Calculated properties

Compound & Space group & System & Method & Remark & E_surf [J m⁻²] \\
\hline
AuCu I(110) surface & - & 4.0 Å film & PBEsol & - & 1.42 \\
Na2Te(110) surface & Fm-3m & 10.2 Å film & LDA & - & 0.37 \\
monoclinic LaTaO4(001) surface & - & 7.6 Å film & LDA & - & 1.11 \\
MnCo(11-20) surface & P-6m2 & 4.9 Å film & PBEsol & doubtful & 3.73 \\
WC-type NbN(11-20) surface & - & 7.3 Å film & PW91 & doubtful: it includes the strain energy of another functional's geometry & 3.02 \\
GaAlTeO6(100) surface & P-421m & 9.1 Å film & PBE & - & 1.10 \\
TiRuGe(001) surface & P4/nmm & 18.2 Å film & PBEsol & - & 1.04 \\
VMoN2(10-10) surface & P-3m1 & 9.6 Å film & r²SCAN+rVV10 & doubtful: it includes the strain energy of another functional's geometry & 2.61 \\
TiNbMo2 & Imm2 & (010) surface, 8.8 Å film & r²SCAN+rVV10 & doubtful: it includes the strain energy of another functional's geometry & 2.82 \\
LuNbO4(110) surface & I41/amd & 10.1 Å film & PBE & doubtful: it includes the strain energy of another functional's geometry & 0.77 \\
ZrWC2 & P-6m2 & (11-20) surface, 9.1 Å film & PBEsol & - & 2.71 \\
Hf3CN2 & I4/mmm & (110) surface, 4.6 Å film & PET-OMAD-S (machine-learned potential) & - & 1.63 \\
ordered Hf0.5Zr0.5C(11-20) surface & R-3m & 9.9 Å film & PBE & - & 3.39 \\
B2 AlRu(110) surface & Pm-3m & 10.5 Å film & LDA & - & 2.61 \\
RhSi(010) surface & P21/c & 4.6 Å film & PBE & - & 1.62 \\
CaN2 & I4/mmm & (100) surface, 8.9 Å film & LDA & doubtful: it includes the strain energy of another functional's geometry & 0.81 \\